*Hf(NH2)Br2 → *Hf(NH)Br2 + *H on the Hf/N-terminated HfN(100) facet by harmonic transition-state theory on RPBE//rev-vdW-DF2 (remark: the barrier may be too low, as DFT didn't follow the whole path) => log10 of the forward rate constant in s⁻¹ (200 °C) 7.1, log10 of the forward rate constant in s⁻¹ (300 °C) 8.1, log10 of the forward rate constant in s⁻¹ (400 °C) 8.9, log10 of the backward rate constant in s⁻¹ (300 °C, per site at unit coverages) 2.4
NbAl3 [I4/mmm], D0₂₂, ideal shear in the (001)[110] system, relaxed (other stresses zero) by DFT-PBEsol => true shear stress (at 1.4% shear strain) 1.54 GPa, true shear stress (at 3.5% shear strain) 3.81 GPa, true shear stress (at 7% shear strain) 7.47 GPa, true shear stress (at 10.5% shear strain) 10.8 GPa, true shear stress (at 14% shear strain) 13.7 GPa, true shear stress (at 17.5% shear strain) 15.9 GPa
Ga vacancy near the Al2O3/Ga-terminated GaAs(001) interface, interface 1, upper (001) surface of GaAs, cation-terminated, adjoining Al2O3: site 3.2 Å within GaAs, bonded to 4 As by DFT-r2SCAN (remark: one site in one model; a metastable level in HSE06; includes a wider rearrangement of the stack; the defect moves or rebonds away from this site; not converged with the cell's size; the same calculation in HSE06 missed its lab check) => transition level above valence band of GaAs (+3/+2) 0.08 eV
ZnSe, Al-on-Zn substitution adjacent to the Zn vacancy, charge -1, atom: Se with 1 Al at 2.35 Å and 2 Zn at 2.44 Å, 2.4 Å from the defect by PBEsol ΔSCF on r²SCAN geometries (remark: such values missed their lab check, which had only other elements) => core-level Se 3d binding-energy shift (relative to the perfect crystal) -0.52 eV
RuAl [Pm-3m], vacancy-mediated Bi diffusion, substitutional on the Ru site, paired with V_Ru by optB86b-vdW on r²SCAN geometries (remark: not checked against measurements; an upper bound; activation energies built on it missed their lab check) => migration barrier (in all three dimensions) 2.37 eV, top of the highest hop in which the guest moves (above the lowest guest-vacancy pair) 1.72 eV
paraguanajuatite (Bi2Se3), interstitial C atom by G0W0@r²SCAN + r²SCAN+rVV10 relaxation energies (remark: a lower state may be missing; spin-orbit coupling matters here, and is left out; a charge may not be stable; not converged with the cell's size; not checked against measurements) => transition level above valence band (+4/+3) 0.49 eV, transition level above valence band (+2/+1) 0.42 eV
p(2×2) asymmetric-dimer phase of clean Si0.5Ge0.5(100), C atom (in C8H13Pt; bonded to 3 H and Pt; C-Pt 2.06 Å) of reacted Pt(MeCp)Me3 (split into C8H13Pt (on Ge and Si) and CH3 (on Si)), coverage 0.82 × 10¹⁴ cm⁻² by HSE06 ΔSCF on r²SCAN+rVV10 geometries (remark: its lab check passed, but had no case like this; one random arrangement of the alloy; other products may be lower) => core-level C 1s binding energy (from the vacuum level of the adsorbate-free surface, calibrated to one measured line) 289.11 eV
Br2 oxidation of the Si–H bond in Si(OSiH3)3-H in water (cluster model of native oxide on Si), etchant conc. 1 M, single-step oxidation, 3 added explicit H₂O by ωB97M-V/SMD//B3LYP-D4 (remark: this method missed its lab check; the change with temperature is unreliable) => Gibbs energy barrier at 80 °C (largest rise from the reactants or any minimum reached first) 75.0 kJ/mol, log10 of the Eyring rate per bond in s⁻¹ (80 °C, 1 mol/L of etchant) 1.8
OH-terminated α-cristobalite SiO2(101) with 4.9 single Si-OH groups per nm², band of the C-C stretch of CH bonded to two C and Hf (mixed with the bend of CH bonded to two C and Hf; the 2nd highest in wavenumber of 3 such; 6 modes per cell) at the reacting site after the step O-H* + Hf(MeCp)2Me(OMe) → O-Hf(MeCp)2Me* + MeOH, computational cell 1.6 nm² in area by rev-vdW-DF2 (remark: such values missed their lab check in r2SCAN+rVV10; the product may have lower forms) => harmonic wavenumber (intensity-weighted mean) 1386 cm-1
In-Ga-O in the amorphous phase (In:Ga at. ratio 1:1), H atom (of a hydroxyl; nearest O at 1.014 and 1.57 Å; its O has Ga at 1.87 Å (which has 4 O), Ga at 1.88 Å (4 O)) at interstitial H (charge +1; as a hydroxyl; nearest metals Ga at 2.3 Å, Ga at 2.4 Å, Ga at 2.7 Å, Ga at 2.8 Å and In at 2.9 Å) by DFT-r2SCAN (remark: such values missed their lab check, which had only other elements; a learned potential made the glass) => quadrupole coupling C_Q of ²H 0.162 MHz, field-gradient asymmetry η 0.18
the reaction CH3N(CH)CH* → CH3NCH* + CH* on Pt(111) by rev-vdW-DF2 => N-C distance in the transition state (breaking bond) 2.13 Å, magnitude of the transition state's imaginary frequency (rigid slab) 446 cm-1, net Bader charge on the adsorbate in the transition state -0.01 e, zero-point correction to the forward barrier -0.13 eV
initially bare TiN(100), then modified (added H: 5.6 per nm²), recoil ejection of TiH from the surface, kick along the outward normal to the group TiH as a whole, which has 4 Ti-N and 1 Ti-H bonds to the surface and whose Ti lies 2.19 Å below the highest atom, 0.71 nm² cell at 0 K by PBEsol on r²SCAN geometries (remark: not checked against measurements) => frozen-atom removal energy (to take neutral TiH far away with every atom frozen) 9.05 eV
one additional Y atom in an amorphous SiOₓ network with x = 1.5, q = +3, E_F = E_g/2 above the VBM, average of the lowest-energy sites of all cells by HSE06 on r²SCAN geometries (remark: not checked against measurements; the glass is a bond-switching model; the glass settled further in some cells) => solution energy (against a free Y atom) -1.35 eV
amorphous In-Ga-Zn-O (In:Ga:Zn = 4:1:1), O atom (bonded to 4 In; 2.75 Å from the defect) at an O vacancy (charge 0; the missing O was bonded to 4 In; nearest metals In at 1.6 Å, In at 1.9 Å, In at 2.0 Å, In at 2.7 Å and In at 3.6 Å) by HSE06 on r²SCAN geometries (remark: such values missed their lab check; a learned potential made the glass) => quadrupole coupling C_Q of ¹⁷O -3.14 MHz
In_2/ZnO(10-10) (wurtzite, bare surface), most stable cluster geometry obtained, surface reaction not included by HSE06+D3(BJ)//r²SCAN+rVV10 (remark: the same calculation in r2SCAN+rVV10 missed its lab check; the program warned about an electronic state) => binding energy per atom against isolated adatoms (positive if bound) 0.10 eV, energy to detach one atom as an isolated adatom 0.19 eV
the aqueous oxidation of the Si-Si bond of Si(OH)3-Si(OH)3 (a cluster model of silicon) by H2O2, 3 further explicit waters, etchant at 1 mol/L, multistep oxidation by r²SCAN-D4/SMD//B3LYP-D4 (remark: this method missed its lab check) => Gibbs energy barrier at 25 °C (largest rise from the reactants or any minimum reached first) 58.2 kJ/mol, log10 of the Eyring rate per bond in s⁻¹ (25 °C, 1 mol/L of etchant) 2.6
pristine (1-102) facet of α-phase Al2O3, N atom (bonded to 2 C, and to Al of the surface) of intact adsorbed pyridine, coverage 0.82 × 10¹⁴ cm⁻² by r²SCAN ΔSCF on r²SCAN+rVV10 geometries (remark: not checked against measurements) => core-level N 1s binding-energy shift (relative to N bonded to 2 C in gaseous pyridine) 1.00 eV, initial-state part of the N 1s shift (relative to N bonded to 2 C in gaseous pyridine) 2.13 eV, final-state (screening) part of the N 1s shift (relative to N bonded to 2 C in gaseous pyridine) -1.13 eV
a shorted capacitor of polar (Pca21) Hf0.5Zr0.5O2 (001) between Mo(110) electrodes, 8 cation planes thick, ordered alloy, bcc Mo strained to fit the film, abrupt single-domain model, polarization counted from cubic fluorite, with W in place of the metal of the electrode's first plane at its top interface, at the top electrode by r²SCAN+rVV10 (remark: this method missed its lab check; includes any change in the interface's bonding) => change in the electron barrier on polarization switching (pointing away from the electrode minus toward it) -0.49 eV, effective screening length -0.038 Å
GaAs [F-43m], Au substituting for Ga at the As core of a 90° Shockley partial, Burgers vector 1/6⟨112⟩, line along ⟨110⟩, glide plane (111), core structure: glide set, with the double-period reconstruction, one defect per 16.0 Å of line by DFT-r2SCAN (remark: this method missed its lab check in Si; includes the potential of a charged line, which depends on the cell) => binding energy to the dislocation (positive if they attract, Fermi level at mid-gap, charge -2 at the core and -1 in the bulk) 1.19 eV, binding energy to the dislocation (positive if they attract, charge -1) 1.20 eV, binding energy to the dislocation (positive if they attract, charge -2) 1.28 eV
GaN, F-on-N substitution adjacent to a Zn-on-Ga substitution, charge -1, atom: Zn with 3 N at 1.96 to 1.99 Å and 1 F at 2.08 Å, part of the defect by DFT-r2SCAN => Bader charge of Zn (ground state) 1.10 e
the reaction SiH2Br2* → SiH2Br* + Br* on Mo/Si-terminated tetragonal MoSi2(110) by r²SCAN+rVV10//rev-vdW-DF2 (remark: not checked against measurements) => reaction energy (each species adsorbed separately) -0.19 eV
Ga-Zn-O in the amorphous phase (Ga:Zn at. ratio 2:1), Ga atom (neighbours O at 1.92, 1.92, 1.94 and 2.04 Å; H at 1.67 Å; nearest metal Ga at 2.72 Å; 1.67 Å from the defect) at an O vacancy holding one H (charge 0; as H on metal; the missing O was bonded to 2 Ga and 2 Zn; nearest metals Ga at 1.8 Å, Ga at 2.0 Å, Zn at 2.1 Å, Zn at 2.7 Å and Zn at 2.8 Å) by DFT-r2SCAN (remark: a learned potential made the glass; this form is never the stable one in HSE06) => net s spin on the atom (in its PAW sphere) -0.005 electrons, net p spin on the atom (in its PAW sphere) 0.007 electrons, net d spin on the atom (in its PAW sphere) 0.012 electrons
Cu3Al [Pmmn], free-standing [100] NW (diameter 0.76 nm), stoichiometry Al4Cu12, 16 atoms per cell along the wire, b longer than a by RPBE on rescaled r²SCAN geometries => density of states at the Fermi level 0.266 states/(eV atom)
V_S near the interface of amorphous SiO2 deposited on monolayer MoS2, 1.5 Å deep in single-layer MoS2 (interface 1), Mo-coordinated site, CN = 3 by HSE06+D3(BJ) (remark: one site in one model; a broken-symmetry spin state; this method missed its lab check) => effective correlation energy U (charge 0) 1.50 eV
Cl loss from Al(CH3)2Cl* to give Al(CH3)2* and Cl* on the Al-terminated (110) facet of Al3Ta already carrying 17.2 Al adatoms per nm², slab area 1.4 × 10⁻¹⁴ cm² per cell by harmonic transition-state theory on r²SCAN+rVV10//rev-vdW-DF2 (remark: the same calculation in rev-vdW-DF2 missed its lab check on clean surfaces' barriers) => log10 of the forward rate constant in s⁻¹ (200 °C) 9.9, log10 of the forward rate constant in s⁻¹ (300 °C) 10.3, log10 of the forward rate constant in s⁻¹ (400 °C) 10.5, log10 of the backward rate constant in s⁻¹ (300 °C, per site at unit coverages) 8.9, log10 of the reaction probability per collision from the gas (300 °C) -0.1
Ga-Zn-O in the amorphous phase (Ga:Zn at. ratio 1:2), Ga atom (bonded to 4 O; 2.36 Å from the defect) at an O vacancy holding one H (charge +1; as H on metal; the missing O was bonded to 2 Ga and 1 Zn; nearest metals Zn at 1.9 Å, Ga at 2.0 Å, Ga at 2.4 Å, Zn at 3.2 Å and Ga at 3.3 Å) by HSE06 on r²SCAN geometries (remark: such values missed their lab check; a learned potential made the glass) => quadrupole coupling C_Q of ⁷¹Ga 25.1 MHz
O-centered Hf₂O dangling bond near the monolayer MoS2–amorphous HfO2 interface after H addition, z = 1.4 Å into amorphous HfO2, with z = 0 at interface 2 by HSE06+D3(BJ) (remark: one site in one model; a lower structure may be missing; not checked against measurements) => binding energy (positive if bound) relative to a free H atom (charge 0 before and after) 5.39 eV, binding energy (positive if bound) relative to a free H atom (Fermi level at the VBM of monolayer MoS2) 5.08 eV, binding energy (positive if bound) relative to a free H atom (Fermi level at mid-gap of monolayer MoS2) 4.69 eV, binding energy (positive if bound) relative to a free H atom (Fermi level at the CBM of monolayer MoS2) 3.63 eV
bixbyite In2O3 [Ia-3], N-on-O substitution adjacent to a Zn-on-In substitution, defect charge -1, C1 point symmetry by DFT-r2SCAN => mean distance from N to 3 In neighbours (for the defect's N) 2.141 Å, net spin moment 1 μB
interstitial Ag in amorphous La2Si2O7, charge: +1, configurational average over supercells by DFT-r2SCAN (remark: a learned potential made the glass) => Bader charge of Ag (at the start of migration) 0.58 e, net spin moment (at the start of migration) 0.0 μB, distance from Ag to its nearest atom (at the start of migration) 2.14 Å, strain energy of the glass (at the start of migration) 0.56 eV
o-HfO2 [Pca2_1], Al-on-Hf substitution adjacent to an interstitial H atom, charge +1, spin 1/2, about C1 symmetry, nucleus: Hf with 7 O at 2.08 to 2.28 Å, 3.46 Å from the atom with the most spin by DFT-HSE06 (remark: a lower, rearranged state exists; the electron may be partly the host's own) => net spin on the atom (in its Voronoi cell) -0.003 electrons, net d spin on the atom (in its PAW sphere) -0.003 electrons
glassy Hf2Si2O5N2, one H2O molecule, TS geometry at one supercell's bottleneck, centred 1.69 Å from the nearest atom of the empty host, with a closest H–O contact of 1.40 Å by r²SCAN+rVV10 (remark: a learned potential made the glass; bonds of the glass change; for the intact gas, which may also react with the glass; the gas reacts beyond the saddle; a lower path may be missing) => harmonic wavenumber of the guest with the glass held still (highest mode) 2440 cm-1, harmonic wavenumber of the guest with the glass held still (2nd highest mode) 2080 cm-1, harmonic wavenumber of the guest with the glass held still (3rd highest mode) 1550 cm-1, harmonic wavenumber of the guest with the glass held still (4th highest mode) 1370 cm-1, harmonic wavenumber of the guest with the glass held still (5th highest mode) 1210 cm-1, harmonic wavenumber of the guest with the glass held still (6th highest mode) 870 cm-1
gaseous Ru(CO)4(py), name: tetracarbonyl(pyridine)ruthenium by binary-encounter-Bethe (BEB) theory on G0W0 levels//ωB97X-D3(BJ) (remark: not checked against measurements) => electron-impact ionization rate coefficient (Maxwellian electrons, kT = 2 eV) 1.4e-15 m³/s, electron-impact ionization rate coefficient (Maxwellian electrons, kT = 3 eV) 8.1e-15 m³/s, electron-impact ionization rate coefficient (Maxwellian electrons, kT = 5 eV) 4.4e-14 m³/s, electron-impact ionization rate coefficient (Maxwellian electrons, kT = 10 eV) 2.1e-13 m³/s